First-principles data

- rhombohedral Hg5Te4Se [R3m, #160]: HSE06+D3 mean atomic volume 32.4 Å^3/atom